Calculated properties

Li<sub>2</sub>NiSn<sub>2</sub> (I4<sub>1</sub>/amd, no. 141) by r2SCAN → net magnetic moment μ 0.00 Bohr magnetons per atom
La<sub>2</sub>Rh<sub>3</sub>Ge (R-3m, no. 166) by r2SCAN → net magnetic moment μ 0.00 Bohr magnetons per atom
SbTeSe4 (P-1) by r2SCAN+rVV10 → net magnetic moment μ 0.00 Bohr magnetons per atom
MgZr2Cu (P4/mmm) by r2SCAN → net magnetic moment μ 0.00 Bohr magnetons per atom
ZnSiSb2 (I-42d) by HSEsol → net magnetic moment μ 0.00 Bohr magnetons per atom
Ag<sub>2</sub>GeSeS<sub>2</sub> (Cmc2<sub>1</sub>, no. 36) by r2SCAN+rVV10 → net magnetic moment μ 0.00 Bohr magnetons per atom
Ba<sub>7</sub>Sr<sub>8</sub>NbO<sub>16</sub> (R-3m, no. 166) by r2SCAN → net magnetic moment μ 0.00 Bohr magnetons per atom
TbCuW<sub>2</sub>O<sub>8</sub> (P-1, no. 2) by r2SCAN (remark: 4f moments left out) → net magnetic moment μ 0.00 Bohr magnetons per atom
Sc<sub>4</sub>AsSe<sub>4</sub> (I4/m, no. 87) by r2SCAN → net magnetic moment μ 0.00 Bohr magnetons per atom
Cu<sub>2</sub>C<sub>3</sub>S<sub>3</sub> (P-1, no. 2) by r2SCAN+rVV10 → net magnetic moment μ 0.00 Bohr magnetons per atom
BiAsSe<sub>3</sub> (R3m, no. 160) by r2SCAN+D4 → net magnetic moment μ 0.00 Bohr magnetons per atom
AcAs (Fm-3m, no. 225) by HSE06 → net magnetic moment μ 0.00 Bohr magnetons per atom